Simulation summary

1. monoclinic Sn5SbAs6 (Cm), +1% biaxial strain in (100), no Poisson relaxation: vdW-DF-cx density of states within about 0.4 eV of the Fermi level 0.404 states/eV per atom
2. monoclinic W2Nb2Se5Te3 (Pm): DFT (LDA) density of states within about 0.4 eV of the Fermi level 0.413 states/eV per atom
3. monoclinic NbTa7C2N2 (Pm): DFT (LDA) density of states within about 0.4 eV of the Fermi level 0.373 states/eV per atom
4. V2Al5 (P4/mbm), +1% uniaxial strain along [100]: DFT (LDA) density of states within about 0.4 eV of the Fermi level 0.613 states/eV per atom
5. cubic VSrO3 (Pm-3m), ferromagnetically ordered: PW91 density of states within about 0.4 eV of the Fermi level 0.344 states/eV per atom, spin polarisation near the Fermi level 16.70 %
6. hexagonal Ag4CTe6O (P-62m), constrained to the Li4CTe6O lattice: DFT-PBE density of states within about 0.4 eV of the Fermi level 0.455 states/eV per atom
7. orthorhombic Sn2ReMoS8 (Pmm2), uniaxial [001] strain of -0.5%: DFT-PBE density of states within about 0.4 eV of the Fermi level 0.322 states/eV per atom
8. rhombohedral Co3RuSi8 (R-3m): DFT (LDA) density of states within about 0.4 eV of the Fermi level 0.367 states/eV per atom
9. tetragonal Ga5In5CoLa2 (I-4m2), under biaxial strain of +1% in the (100) plane: DFT (r2SCAN) density of states within about 0.4 eV of the Fermi level 0.305 states/eV per atom, energy relative to the unstrained cell 1.049 meV/atom, mean in-plane stress, positive in tension 0.785 GPa
10. tetragonal Sn2TaBa3O9 (P4/mmm): DFT-PBE density of states within about 0.4 eV of the Fermi level 0.078 states/eV per atom
11. Pt4GeSi3 (P21/m), at 10 GPa: DFT-PBEsol density of states within about 0.4 eV of the Fermi level 0.168 states/eV per atom
12. monoclinic Nb3TaS8 (P2/m), under biaxial strain of +0.75% in the (001) plane: GFN1-xTB (tight binding) (remark: doubtful: this method may have relaxed the cell to another structure than the given one) density of states within about 0.4 eV of the Fermi level 1.165 states/eV per atom, energy relative to the unstrained cell 1.037 meV/atom, mean in-plane stress, positive in tension 1.179 GPa
13. NbWTi2O8 (Immm), +3% uniaxial strain along [100]: DFT (r2SCAN) density of states within about 0.4 eV of the Fermi level 0.571 states/eV per atom, energy relative to the unstrained cell 8.027 meV/atom, uniaxial stress, positive in tension 7.664 GPa
14. trigonal Bi8Se3S (P3m1), uniaxial [0001] strain of +2.4%: DFT-PBE density of states within about 0.4 eV of the Fermi level 0.416 states/eV per atom, uniaxial stress, positive in tension 0.803 GPa
15. MnCo6 (Cmcm): vdW-DF-cx (remark: doubtful) density of states within about 0.4 eV of the Fermi level 1.433 states/eV per atom, spin polarisation near the Fermi level -20.56 %, largest spin moment on one atom 1.225 μB
16. orthorhombic InAg5 (Pmm2): MS2 density of states within about 0.4 eV of the Fermi level 0.280 states/eV per atom
17. monoclinic Mn2CdO3 (C2/m), (010)-layered antiferromagnetic order: DFT-PBEsol (remark: doubtful) density of states within about 0.4 eV of the Fermi level 0.179 states/eV per atom
18. hexagonal Fe2Y (P63/mmc), spin-paired calculation: DFT (r2SCAN) density of states within about 0.4 eV of the Fermi level 1.582 states/eV per atom, energy relative to the ferromagnetic start 705.5 meV per Fe atom
19. W3Mo (P-1): PW91 density of states within about 0.4 eV of the Fermi level 0.533 states/eV per atom, energy relative to the P2/m order -1.262 meV/atom
20. monoclinic Sn2Si4C5Ge (Cm), [010]–[100] shear strain: +2.25%: rev-vdW-DF2 density of states within about 0.4 eV of the Fermi level 0.113 states/eV per atom, energy relative to the unstrained cell 1.940 meV/atom, shear stress 1.956 GPa
21. Ga3B3N4P2 (P3m1): DFT (r2SCAN) density of states within about 0.4 eV of the Fermi level 0.224 states/eV per atom
22. monoclinic MoTiNb2S8 (Cm): DFT-PBEsol density of states within about 0.4 eV of the Fermi level 0.367 states/eV per atom
23. trigonal Sn8C7Ge (P3m1), under biaxial strain of +0.8% in the (0001) plane: DFT (LDA) density of states within about 0.4 eV of the Fermi level 0.131 states/eV per atom
24. orthorhombic Ti6TaZrSi8 (Pmm2), at 12 GPa: TPSS density of states within about 0.4 eV of the Fermi level 0.537 states/eV per atom